Computed values

orthorhombic gallium oxide Ga₂O₃(010) surface [Pbcn, No. 60], slab thickness = 5.0 Å by HSEsol -> ionization energy 7.6 eV
triclinic Pb₂Sn₂S₃Te(100) surface [P1̄, No. 2], slab thickness = 6.9 Å by r2SCAN (remark: doubtful: the cells may differ in a second way, such as a distortion that only some of them made, so their differences needn't come from the stated change) -> ionization energy 4.8 eV
AuGaTe2 [Ibam], sheet, 2 layers by PBEsol+D3 -> ionization energy 5.1 eV
trigonal yttrium silver selenide YAgSe₂(112̄0) surface [P3̄m1, No. 164], slab thickness = 12.1 Å by LDA -> ionization energy 5.5 eV
CaIrO3-type MgSiO₃(110) surface, slab thickness = 7.7 Å by PBEsol -> ionization energy 6.0 eV
monoclinic zinc bismuth oxide ZnBi₂O₄(010) surface [C2/m, No. 12], slab thickness = 8.5 Å by HSE06 -> ionization energy 5.8 eV
KLiZnTe2 [C2/m], (110) surface, 8.3 Å film by N12-SX -> ionization energy 4.9 eV
CdSnAsSb [Cc], (010) surface, 4.5 Å film by HLE16 -> ionization energy 6.1 eV
triclinic ordered In₀.₅Al₀.₅Se(110) surface [P1̄, No. 2], slab thickness = 14.1 Å by vdW-DF3-opt1 -> ionization energy 5.1 eV
monoclinic indium zirconium telluride In₂ZrTe₃(010) surface [C2/m, No. 12], slab thickness = 12.8 Å by vdW-DF-cx -> ionization energy 4.6 eV
orthorhombic lithium europium oxide LiEuO₂(100) surface [Pnma, No. 62], slab thickness = 11.3 Å by HSE06 -> ionization energy 6.2 eV
AuAlS2 [P2/c], (010) surface, 14.1 Å film by r2SCAN -> ionization energy 5.5 eV